Simulation summary

amorphous SiO2 with 4.1 OH per nm², reaction O-H* + MoO2Cl2 → O-MoO2Cl* + HCl at a full inhibitor layer of trimethoxy(propyl)silane (bound by Si(nPr)(OMe)3 + H* → SiC5H13O2* + CH4O; 2.8 per nm²), 1.45 nm² cell
functional: r2SCAN+rVV10
remark: one patch of a glass that a learned potential made; the slab has a lower form
reacting H-Cl distance at the transition state: 1.43 Å
reacting Mo-O distance at the transition state: 2.05 Å
reacting O-H distance at the transition state: 1.36 Å
reacting Mo-Cl distance at the transition state: 2.88 Å

amorphous Al2O3 with 7.2 OH per nm², reaction O-H* + MoCl5 → O-MoCl4* + HCl at a full inhibitor layer of acetic acid (bound by AcOH + OH* → C2H3O2* + H2O; 5.4 per nm²), 1.11 nm² cell
functional: r2SCAN+rVV10
remark: a surface atom is drawn up, over an unknown barrier; an unconfirmed saddle; one patch of a glass that a learned potential made; other bonds change too; the reference layer relaxed to a lower form; the slab has a lower form
reacting H-Cl distance at the transition state: 1.47 Å
reacting Mo-O distance at the transition state: 1.86 Å
reacting O-H distance at the transition state: 1.31 Å
reacting Mo-Cl distance at the transition state: 2.81 Å